Computed values

Q: What does r2SCAN+rVV10 give for Ra3PI2 (C2/m, no. 12)?
A: The density of states at the Fermi energy is 0.46 per eV per atom.

Q: What does r2SCAN+SOC give for the strontium hafnium nitride SrHfN2 (I-42d, no. 122)?
A: The spin-orbit-induced spin splitting in the valence band is 110 meV, the SOC-induced conduction-band spin splitting is 0.00 meV and the spin-splitting parameter α of the conduction band is 0.05 eV Å.

Q: What does r2SCAN give for the Y-Ni-Ga compound YNi3Ga4 (P4/mmm, no. 123)?
A: The density of states at the Fermi energy is 0.55 per eV per atom.

Q: What does r2SCAN+rVV10 give for the rubidium lutetium zinc sulfide RbLuZnS3 (Cmcm, no. 63)?
A: The energy above the hull (EAH) is 2 meV per atom, the cohesive energy is 4.46 eV per atom and the mass density is 4.80 g cm⁻³.

Q: What does r2SCAN give for the La-Rh-Al compound LaRh2Al3 (P6/mmm, no. 191)?
A: The saturation magnetisation μ_0M_s is 0.056 T and the spin polarization P at the Fermi energy is 31 %.

Q: What does r2SCAN give for the Hf-Mn-Ga-Sn compound HfMn6GaSn5 (P-6m2, no. 187)?
A: The hafnium 5d occupation number per atom is 3.1, the occupied Hf 5d band center relative to the Fermi level is -2.10 eV, the manganese 3d occupation number per atom is 5.7, the occupied Mn 3d band center relative to the Fermi level is -2.66 eV, the gallium 4s occupation number per atom is 1.3 and the occupied Ga 4s band center relative to the Fermi level is -6.77 eV.

Task: estimate the r2SCAN result for YPuS3 (Pnma).
Answer: m(Pu) 4.70 Bohr magnetons

Task: estimate the r2SCAN+U+rVV10 result for CsNaMoBr6 (P312).
Answer: magnetic moment per atom 0.22 μ_B/atom